{"compound": "trigonal arsenious oxide", "space_group": "P321, No. 150", "method": "HSE06+D3", "E_f [eV/atom]": -1.1, "measured": "As2O3 (phase not stated): formation enthalpy -657 kJ/mol (298 K)"}
{"compound": "tetragonal LaV3O6", "space_group": "P42, No. 77", "method": "r²SCAN+U", "remark": "the magnetic order is undecided", "maximum magnetic moment on an individual atom [Bohr magnetons]": 1.59, "magnetization [T]": 0.00, "E(lowest non-FM order) − E(FM) [meV per magnetic atom]": 0.0}
{"compound": "monoclinic Ag3(HSeO4)(SeO4)", "space_group": "Cc, No. 9", "method": "r2SCAN", "elastic shear modulus [GPa]": 8, "Young's modulus of elasticity [GPa]": 22}
{"compound": "trigonal K7Na7Ta2Nb12O28", "space_group": "P-3, No. 147", "method": "r²SCAN+rVV10", "magnetization M [μ_B/atom]": 0.0}